Calculated properties

compound; space group; system; theory; result
tetragonal NiAg9Ta2; #139; I4/mmm ordering, 56% unlike pairs; HSE06; DOS near EF (about ±0.4 eV) 0.354 states/eV per atom
rhombohedral Zr7HfC4P; #160; -; HSE06; DOS near EF (about ±0.4 eV) 0.277 states/eV per atom
orthorhombic FeAl2V; #67; -; PBEsol; "DOS near EF (about ±0.4 eV) 0.943 states/eV per atom; energy per atom referenced to the I4/mmm atomic arrangement -25.70 meV/atom"
tetragonal RhRuZrMg; #129; -; BEEF-vdW; DOS near EF (about ±0.4 eV) 0.443 states/eV per atom
In5GaNAs5; Cm; -; LDA; DOS near EF (about ±0.4 eV) 0.135 states/eV per atom
Ca3Ni8In; R3m; at 5 GPa; r2SCAN; DOS near EF (about ±0.4 eV) 0.760 states/eV per atom
cubic PdSe2; #205; -; optB88-vdW; DOS near EF (about ±0.4 eV) 0.552 states/eV per atom
monoclinic ordered Ta0.25Nb0.75C; #11; external pressure of 3 GPa; LDA; DOS near EF (about ±0.4 eV) 0.349 states/eV per atom
orthorhombic ordered Hf2Te0.5S0.5; #38; -; r²SCAN-L; DOS near EF (about ±0.4 eV) 0.450 states/eV per atom
Hf3C2Sb; P63/mmc; +1.5% biaxial strain in the (0001) plane; HSE06; DOS near EF (about ±0.4 eV) 0.294 states/eV per atom
orthorhombic Ni6CrW; #25; uniaxial [010] strain of +1%; r2SCAN; "DOS near EF (about ±0.4 eV) 0.847 states/eV per atom; largest atomic spin magnetic moment 2.666 Bohr magnetons"
MgMnRu2; R-3m; -1.5% biaxial strain in the (0001) plane; HSE06; "DOS near EF (about ±0.4 eV) 0.619 states/eV per atom; spin polarization near the Fermi level -25.64 %; largest atomic spin magnetic moment 3.716 Bohr magnetons"